Computed values

MoTiN2 [P3m1] by PBEsol => density of states within about 0.4 eV of the Fermi level 0.489 states/eV per atom
MoTi3N2 [Imm2], (100) face, 4.2 Å slab by PBE => mean distance to the nearest neighbour 2.042 Å, distance between the film's outermost nuclei 2.682 Å, shortest distance between two atoms 2.012 Å